ordered Sn$_{0.25}$Ge$_{0.75}$O$_2$ (Cmmm), [010] axis strained uniaxially by -1.2%; rigid-ion Morse (force field); mean atomic volume 9.9 A^3/atom
Al$_2$Zr$_5$C$_3$ (R-3m); PBE; density 5.461 g/cm3; average nearest-neighbor distance 2.444 Å; a-axis lattice constant 3.332 Å; cell parameter along the c axis 51.82 Å; first-shell ⟨d⟩ at the Zr site 2.316 Å
TiO2 (Fd-3m); GFN1-xTB (tight binding); m$_e$* 1.75 m0; vs expt.: TiO2 (anatase, I41/amd): electron mass 1 m_e (smallest effective mass, slightly oxygen-deficient)
Ti3SnS8, sheet; GFN1-xTB (tight binding); mean 2D Young's modulus 58.92 N/m
CoLiAs (P4/nmm); PBEsol; mean density of states in a window of roughly ±0.2 eV centred on E$_F$ 0.734 states/eV per atom
ordered CdS$_{0.75}$Se$_{0.25}$ (P-43m), [110] axis strained uniaxially by +1%; HSE06@PBE; calculated lowest direct band-gap energy E$_{dir}$ 1.657 eV
ZnGeN$_2$ (P-6m2), pressurized to 12 GPa; PBE+D3(BJ); (V − V$_0$)/V$_0$ -11.28 %
CdAuMg$_2$ (Fm-3m); SCAN; mean density of states in a window of roughly ±0.2 eV centred on E$_F$ 0.259 states/eV per atom; mean carrier speed at the Fermi energy 13.51 10⁵ m/s
ordered W$_{0.5}$Mo$_{0.5}$O$_3$ (P4/nmm); LAK (remark: doubtful: the gap is so narrow that the bands may be inverted); m$_e$* 0.25 m0
ZrNiTl$_2$Te$_4$ (I-42m); LDA; magnetic moment 0.06 μ_B/atom
ZrTiN2Cl2 (Pmm2); PBE+D3(BJ); bulk modulus B$_0$ 44 GPa
Pt$_2$CoFe (Cmmm), +3% shear, axes [001] and [010]; PBEsol; mean density of states in a window of roughly ±0.4 eV centred on E$_F$ 0.992 states/eV per atom; spin polarisation of the electronic states near the Fermi level -46.96 %; max. atomic spin moment m$_s$ 2.955 μ_B; energy relative to the unstrained structure 5.139 meV per atom; shear stress component 4.163 GPa